Task: estimate the HISS + transition-state theory with r²SCAN prefactors result for V_O in a-In-Ga-Zn-O (In:Ga:Zn = 1:1:4) (realization no. 5 of the 156-atom cell) (remark: a learned potential made the glass; not checked against measurements; the highest saddle's energy is only estimated; corrected for the glass's own relaxation).
Answer: log10 of the defect diffusion coefficient in cm²/s at 100 °C, with the Fermi level at the CBM and trapping at charge 0 -24.0, log10 of the defect diffusion coefficient in cm²/s at 200 °C, with the Fermi level at the CBM and trapping at charge 0 -19.0, log10 of the defect diffusion coefficient in cm²/s at 300 °C, with the Fermi level at the CBM and trapping at charge 0 -15.8 and log10 of the defect diffusion coefficient in cm²/s at 400 °C, with the Fermi level at the CBM and trapping at charge 0 -13.6

Task: estimate the HSE06 + transition-state theory with r²SCAN prefactors result for V_O in a-In-Ga-Zn-O (In:Ga:Zn = 1:3:2) (realization no. 1 of the 168-atom cell) (remark: a learned potential made the glass; not checked against measurements; corrected for the glass's own relaxation).
Answer: defect diffusivity at 100 °C in charge state +2, as log10(D in cm²/s) -23.5, defect diffusivity at 200 °C in charge state +2, as log10(D in cm²/s) -18.8, defect diffusivity at 300 °C in charge state +2, as log10(D in cm²/s) -15.8 and defect diffusivity at 400 °C in charge state +2, as log10(D in cm²/s) -13.7

Q: What does HISS + transition-state theory with r²SCAN prefactors give for an O vacancy in amorphous In-Ga-Zn oxide (In:Ga:Zn = 1:2:1) (171-atom sample no. 6) (remark: a learned potential made the glass; not checked against measurements)?
A: The defect diffusivity at 100 °C in charge state +2, as log10(D in cm²/s) is -21.9, the defect diffusivity at 200 °C in charge state +2, as log10(D in cm²/s) is -17.5, the defect diffusivity at 300 °C in charge state +2, as log10(D in cm²/s) is -14.6 and the defect diffusivity at 400 °C in charge state +2, as log10(D in cm²/s) is -12.5.

Task: estimate the DD-PBE0 + transition-state theory with r²SCAN prefactors result for H_i in a-In-Ga-O (In:Ga = 1:2) (realization no. 5 of the 180-atom cell) (remark: a learned potential made the glass; the activation energy is too high, to judge by measurements).
Answer: log10 of the defect diffusion coefficient in cm²/s at 100 °C, with the Fermi level at the CBM and trapping at charge -1 -19.0, log10 of the defect diffusion coefficient in cm²/s at 200 °C, with the Fermi level at the CBM and trapping at charge -1 -15.2, log10 of the defect diffusion coefficient in cm²/s at 300 °C, with the Fermi level at the CBM and trapping at charge -1 -12.7 and log10 of the defect diffusion coefficient in cm²/s at 400 °C, with the Fermi level at the CBM and trapping at charge -1 -10.9

Task: estimate the r²SCAN + transition-state theory result for interstitial H in amorphous Ga-Zn oxide (Ga:Zn = 1:5) (150-atom sample no. 4) (remark: a learned potential made the glass; the activation energy is too high, to judge by measurements).
Answer: defect diffusivity at 100 °C in charge state +1, as log10(D in cm²/s) -15.2, defect diffusivity at 200 °C in charge state +1, as log10(D in cm²/s) -12.2, defect diffusivity at 300 °C in charge state +1, as log10(D in cm²/s) -10.3 and defect diffusivity at 400 °C in charge state +1, as log10(D in cm²/s) -9.0

Task: estimate the DD-PBE0 + transition-state theory with r²SCAN prefactors result for oxygen vacancy in amorphous indium–zinc oxide (In:Zn atomic ratio 1:2) (realization no. 3 of the 156-atom cell) (remark: a learned potential made the glass; not checked against measurements).
Answer: defect diffusivity at 100 °C in charge state +2, as log10(D in cm²/s) -19.7, defect diffusivity at 200 °C in charge state +2, as log10(D in cm²/s) -15.9, defect diffusivity at 300 °C in charge state +2, as log10(D in cm²/s) -13.4 and defect diffusivity at 400 °C in charge state +2, as log10(D in cm²/s) -11.7

Task: estimate the r²SCAN + transition-state theory result for low-density a-InGaZnO4 containing one V_O, ρ = 4.75 g cm⁻³ (realization no. 2 of the 168-atom cell) (remark: a learned potential made the glass; not checked against measurements).
Answer: log10 of the defect diffusion coefficient in cm²/s at 100 °C, with the Fermi level at the CBM and trapping at charge 0 -27.1, log10 of the defect diffusion coefficient in cm²/s at 200 °C, with the Fermi level at the CBM and trapping at charge 0 -21.7, log10 of the defect diffusion coefficient in cm²/s at 300 °C, with the Fermi level at the CBM and trapping at charge 0 -18.1 and log10 of the defect diffusion coefficient in cm²/s at 400 °C, with the Fermi level at the CBM and trapping at charge 0 -15.6

Q: What does HISS + transition-state theory with r²SCAN prefactors give for V_O in a-In-Ga-Zn-O (In:Ga:Zn = 1:4:1) (realization no. 8 of the 174-atom cell) (remark: a learned potential made the glass; not checked against measurements)?
A: The log10 of the defect diffusion coefficient in cm²/s at 100 °C, with the Fermi level at the CBM and trapping at charge 0 is -33.4, the log10 of the defect diffusion coefficient in cm²/s at 200 °C, with the Fermi level at the CBM and trapping at charge 0 is -26.4, the log10 of the defect diffusion coefficient in cm²/s at 300 °C, with the Fermi level at the CBM and trapping at charge 0 is -21.8 and the log10 of the defect diffusion coefficient in cm²/s at 400 °C, with the Fermi level at the CBM and trapping at charge 0 is -18.6.

Q: What does HSE06 (relaxed in HSE06) + transition-state theory with r²SCAN prefactors give for V_O in a-In-Ga-Zn-O (In:Ga:Zn = 2:1:1) (average over samples) (remark: a learned potential made the glass; not checked against measurements)?
A: The log10 of the defect diffusion coefficient in cm²/s at 100 °C, with the Fermi level at the CBM and trapping at charge 0 is -19.1, the log10 of the defect diffusion coefficient in cm²/s at 200 °C, with the Fermi level at the CBM and trapping at charge 0 is -15.4, the log10 of the defect diffusion coefficient in cm²/s at 300 °C, with the Fermi level at the CBM and trapping at charge 0 is -12.9 and the log10 of the defect diffusion coefficient in cm²/s at 400 °C, with the Fermi level at the CBM and trapping at charge 0 is -11.3.

Task: estimate the DD-PBE0 + transition-state theory with r²SCAN prefactors result for V_O in a-In-Ga-Zn-O (In:Ga:Zn = 3:1:1) (realization no. 7 of the 168-atom cell) (remark: a learned potential made the glass; not checked against measurements; the highest saddle's energy is only estimated; corrected for the glass's own relaxation).
Answer: defect diffusivity at 100 °C in charge state +2, as log10(D in cm²/s) -13.0, defect diffusivity at 200 °C in charge state +2, as log10(D in cm²/s) -10.7, defect diffusivity at 300 °C in charge state +2, as log10(D in cm²/s) -9.1 and defect diffusivity at 400 °C in charge state +2, as log10(D in cm²/s) -8.1

Task: estimate the r²SCAN + transition-state theory result for H_i in a-In-Ga-Zn-O (In:Ga:Zn = 3:2:1) (realization no. 7 of the 174-atom cell) (remark: a learned potential made the glass; the activation energy is too high, to judge by measurements).
Answer: defect diffusivity at 100 °C in charge state +1, as log10(D in cm²/s) -19.0, defect diffusivity at 200 °C in charge state +1, as log10(D in cm²/s) -15.1, defect diffusivity at 300 °C in charge state +1, as log10(D in cm²/s) -12.6 and defect diffusivity at 400 °C in charge state +1, as log10(D in cm²/s) -10.8

Task: estimate the HISS + transition-state theory with r²SCAN prefactors result for H_i in a-In-Ga-Zn-O (In:Ga:Zn = 2:3:1) (realization no. 3 of the 174-atom cell) (remark: a learned potential made the glass; the activation energy is too high, to judge by measurements; the highest saddle's energy is only estimated).
Answer: defect diffusivity at 100 °C in charge state +1, as log10(D in cm²/s) -17.8, defect diffusivity at 200 °C in charge state +1, as log10(D in cm²/s) -14.3, defect diffusivity at 300 °C in charge state +1, as log10(D in cm²/s) -12.0 and defect diffusivity at 400 °C in charge state +1, as log10(D in cm²/s) -10.4

Task: estimate the HSE06 + transition-state theory with r²SCAN prefactors result for interstitial H in amorphous In-Zn oxide (In:Zn = 1:3) (153-atom sample no. 6) (remark: a learned potential made the glass; the activation energy is too high, to judge by measurements).
Answer: defect diffusivity at 100 °C in charge state +1, as log10(D in cm²/s) -21.9, defect diffusivity at 200 °C in charge state +1, as log10(D in cm²/s) -17.5, defect diffusivity at 300 °C in charge state +1, as log10(D in cm²/s) -14.7 and defect diffusivity at 400 °C in charge state +1, as log10(D in cm²/s) -12.8

Task: estimate the HSE06 (relaxed in HSE06) + transition-state theory with r²SCAN prefactors result for an O vacancy in amorphous In-Ga-Zn oxide (In:Ga:Zn = 2:1:2) (161-atom sample no. 7) (remark: a learned potential made the glass; not checked against measurements; the highest saddle's energy is only estimated).
Answer: log10 of the defect diffusion coefficient in cm²/s at 100 °C, with the Fermi level at the CBM and trapping at charge 0 -19.0, log10 of the defect diffusion coefficient in cm²/s at 200 °C, with the Fermi level at the CBM and trapping at charge 0 -15.1, log10 of the defect diffusion coefficient in cm²/s at 300 °C, with the Fermi level at the CBM and trapping at charge 0 -12.6 and log10 of the defect diffusion coefficient in cm²/s at 400 °C, with the Fermi level at the CBM and trapping at charge 0 -10.9

Q: What does HISS + transition-state theory with r²SCAN prefactors give for H_i in a-Ga-Zn-O (Ga:Zn = 2:1) (realization no. 4 of the 168-atom cell) (remark: a learned potential made the glass; the activation energy is too high, to judge by measurements)?
A: The log10 of the defect diffusion coefficient in cm²/s at 100 °C, with the Fermi level at the CBM and trapping at charge -1 is -22.9, the log10 of the defect diffusion coefficient in cm²/s at 200 °C, with the Fermi level at the CBM and trapping at charge -1 is -18.2, the log10 of the defect diffusion coefficient in cm²/s at 300 °C, with the Fermi level at the CBM and trapping at charge -1 is -15.1 and the log10 of the defect diffusion coefficient in cm²/s at 400 °C, with the Fermi level at the CBM and trapping at charge -1 is -12.9.

Task: estimate the HISS + transition-state theory with r²SCAN prefactors result for hydrogen interstitial (H_i) in amorphous Ga2O3 (realization no. 1 of the 180-atom cell) (remark: a learned potential made the glass; the activation energy is too high, to judge by measurements).
Answer: defect diffusivity at 100 °C in charge state +1, as log10(D in cm²/s) -22.5, defect diffusivity at 200 °C in charge state +1, as log10(D in cm²/s) -17.8, defect diffusivity at 300 °C in charge state +1, as log10(D in cm²/s) -14.7 and defect diffusivity at 400 °C in charge state +1, as log10(D in cm²/s) -12.6